At the GFN1-xTB (tight binding) level, tetragonal In$_4$NPAs$_2$ (space group P$\bar{4}$m2) shows an elastic stiffness coefficient c$_{11}$ of 92.96 GPa, an elastic stiffness coefficient c$_{12}$ of 43.38 GPa, an elastic stiffness coefficient c$_{13}$ of 49.26 GPa, an elastic stiffness coefficient c$_{33}$ of 73.15 GPa and an elastic stiffness coefficient c$_{44}$ of -8.49 GPa.
According to SevenNet-l3i5+D3(BJ) (machine-learned potential), rhombohedral CaCd$_2$ZnTe$_4$ (space group R3m) has an elastic stiffness coefficient c$_{11}$ of 49.24 GPa, an elastic stiffness coefficient c$_{12}$ of 30.31 GPa, an elastic stiffness coefficient c$_{13}$ of 27.29 GPa, an elastic stiffness coefficient c$_{33}$ of 64.29 GPa and an elastic stiffness coefficient c$_{44}$ of -1.19 GPa.
According to SevenNet-0 (machine-learned potential), SnSbO2I (space group I4mm) has an elastic stiffness coefficient c$_{11}$ of 85.80 GPa, an elastic stiffness coefficient c$_{12}$ of 43.20 GPa, an elastic stiffness coefficient c$_{13}$ of 20.93 GPa, an elastic stiffness coefficient c$_{33}$ of 39.79 GPa and an elastic stiffness coefficient c$_{44}$ of -1.50 GPa.
At the DFT (PBEsol) level, rhombohedral CaCdZn$_2$Te$_4$ (space group R3m) (remark: doubtful: the cell is unstable against strain in DFT) shows an elastic stiffness coefficient c$_{11}$ of 52.98 GPa, an elastic stiffness coefficient c$_{12}$ of 31.97 GPa, an elastic stiffness coefficient c$_{13}$ of 26.44 GPa, an elastic stiffness coefficient c$_{33}$ of 76.81 GPa and an elastic stiffness coefficient c$_{44}$ of -22.18 GPa.
At the PET-OMat-S (machine-learned potential) level, KAuCl2 (space group R-3m) shows an elastic stiffness coefficient c$_{11}$ of 10.28 GPa, an elastic stiffness coefficient c$_{12}$ of 7.71 GPa, an elastic stiffness coefficient c$_{13}$ of 9.07 GPa, an elastic stiffness coefficient c$_{33}$ of 23.73 GPa and an elastic stiffness coefficient c$_{44}$ of -0.91 GPa.
According to MACE-MPA-0 (machine-learned potential), BaSrIn4O8 (space group P-31m) has an elastic stiffness coefficient c$_{11}$ of -72.26 GPa, an elastic stiffness coefficient c$_{12}$ of 256.2 GPa, an elastic stiffness coefficient c$_{13}$ of 45.48 GPa, an elastic stiffness coefficient c$_{33}$ of 109.8 GPa and an elastic stiffness coefficient c$_{44}$ of 17.32 GPa.
According to PET-OMAD-S (machine-learned potential), rhombohedral RuPdO$_2$ (space group R$\bar{3}$m) (remark: doubtful: the cell is unstable against strain in DFT) has an elastic stiffness coefficient c$_{11}$ of 210.4 GPa, an elastic stiffness coefficient c$_{12}$ of 214.2 GPa, an elastic stiffness coefficient c$_{13}$ of 153.9 GPa, an elastic stiffness coefficient c$_{33}$ of 560.6 GPa and an elastic stiffness coefficient c$_{44}$ of 61.19 GPa.
According to EAM (force field), trigonal W$_3$Cu$_2$Al$_3$ (space group P3m1) has an elastic stiffness coefficient c$_{11}$ of 149.4 GPa, an elastic stiffness coefficient c$_{12}$ of 105.3 GPa, an elastic stiffness coefficient c$_{13}$ of 52.14 GPa, an elastic stiffness coefficient c$_{33}$ of 162.0 GPa and an elastic stiffness coefficient c$_{44}$ of -19.13 GPa.
At the DFT (PBEsol) level, Mg2Pb3 (space group R-3m) shows an elastic stiffness coefficient c$_{11}$ of 54.05 GPa, an elastic stiffness coefficient c$_{12}$ of 39.63 GPa, an elastic stiffness coefficient c$_{13}$ of 36.48 GPa, an elastic stiffness coefficient c$_{33}$ of 57.21 GPa and an elastic stiffness coefficient c$_{44}$ of -3.97 GPa.
According to PET-MAD-S 1.6 (machine-learned potential), tetragonal FrNa$_2$TaO$_4$ (space group I$\bar{4}$2m) has an elastic stiffness coefficient c$_{11}$ of 70.52 GPa, an elastic stiffness coefficient c$_{12}$ of 40.56 GPa, an elastic stiffness coefficient c$_{13}$ of 28.07 GPa, an elastic stiffness coefficient c$_{33}$ of 54.06 GPa and an elastic stiffness coefficient c$_{44}$ of -10.26 GPa.
According to hybrid DFT (HSE06), trigonal Zn$_2$C (space group P$\bar{3}$m1) (remark: doubtful: the cell is unstable against strain in DFT) has an elastic stiffness coefficient c$_{11}$ of 192.4 GPa, an elastic stiffness coefficient c$_{12}$ of 28.31 GPa, an elastic stiffness coefficient c$_{13}$ of 1.93 GPa, an elastic stiffness coefficient c$_{33}$ of 46.59 GPa and an elastic stiffness coefficient c$_{44}$ of -21.80 GPa.
At the PBEsol+SOC level, tetragonal Ca$_2$GeTe$_2$F$_2$ (space group P$\bar{4}$m2) (remark: doubtful: the cell is unstable against strain in DFT) shows an elastic stiffness coefficient c$_{11}$ of 85.19 GPa, an elastic stiffness coefficient c$_{12}$ of 26.18 GPa, an elastic stiffness coefficient c$_{13}$ of 36.69 GPa, an elastic stiffness coefficient c$_{33}$ of 86.44 GPa and an elastic stiffness coefficient c$_{44}$ of -38.28 GPa.